* parallel bilayer of CdI2-type ZnCl2 on GaS in AbbA CaB stacking, stacking sequence read from the bottom up, capital letters denote anions, lattice-matched by strain: LDA (remark: not checked against measurements) energy difference from the AbbA BcA-stacked bilayer 1.82 meV per unit cell, d_int (distance between the layers' facing atomic planes) 3.020 Å, electrostatic potential offset between vacuum plateaus (top minus bottom) 108.5 mV, interlayer shear phonon frequency with the layers treated as rigid 16.4 cm-1, out-of-plane rigid-layer mode frequency 32.0 cm-1